Calculated properties

According to DFT-r2SCAN, Nb<sub>3</sub>Ge on a 4H-SiC(000-1) substrate has an interface energy of 1.55 J/m².

At the DFT-r2SCAN level, ReSi on an AlGaN<sub>2</sub>(000-1) substrate shows an interface energy of 1.14 J/m².

According to r²SCAN+rVV10, the pyrite CoS<sub>2</sub>(100)/orthorhombic Sb<sub>2</sub>Se<sub>3</sub>(100) interface (remark: this method failed a lab check: work of separation) has a work of separation of 0.33 J/m².

At the DFT-r2SCAN level, Ti<sub>2</sub>Ga on a c-BN(110) substrate shows an interface energy of 2.27 J/m².

According to DFT-r2SCAN, YH2 on F-terminated diamond(111) has an interface energy of -4.87 J/m².

At the r²SCAN+rVV10 with HSE06 band edges level, tetragonal Si<sub>3</sub>Ge(112) [diamond structure (110)] with a rhombohedral Ti<sub>2</sub>O<sub>3</sub>(01-12) overlayer (remark: this method failed a lab check: a barrier's change between two metals on one substrate) shows an n-SBH of 0.35 eV and a p-SBH of 0.47 eV.

According to DFT-r2SCAN, C replacing Si at the interface between Si(001) and SiO<sub>2</sub>, model with interface roughness (0.42×10¹⁴ per cm²) (remark: an idealized interface; this method failed its lab check) has a segregation energy from bulk Si of -0.68 eV and an electron potential energy step due to the dopant, SiO<sub>2</sub> side minus Si side of -0.02 eV.

According to r²SCAN+rVV10, the orthorhombic Cu<sub>3</sub>Sn(001)/C49 ZrSi<sub>2</sub>(021) interface has a work of separation of 1.92 J/m², a shortest nearest-neighbour distance across the interface of 2.37 Å and a contact potential difference (CPD) of -0.26 eV.

According to r²SCAN+rVV10, the tetragonal CdZnTe<sub>2</sub>(100) [zincblende (110)]/half-Heusler TmNiSb(110) interface has a work of separation of 1.62 J/m², a shortest nearest-neighbour distance across the interface of 2.65 Å and an interface dipole potential of 0.22 eV.

At the DFT-r2SCAN level, NiRu deposited on amorphous ZrO<sub>2</sub> (remark: a learned potential made the glass; this method failed a lab check: effective work function on HfO₂) shows a WF_eff of 4.424 eV.

At the r²SCAN+rVV10 level, AuAgCl<sub>4</sub> (2L) shows a work of separation of 0.229 J/m², a shear stiffness of 20.5 GPa/nm and a van der Waals gap (nucleus to nucleus) of 2.460 Å.

According to DFT-r2SCAN, largely disordered NiTa on amorphous HfO2 with 2 O/nm² between them (remark: a learned potential made the glass) has a work function of the separated electrode of 4.247 eV and a work per unit area to separate the interface without relaxation of 3.265 J/m².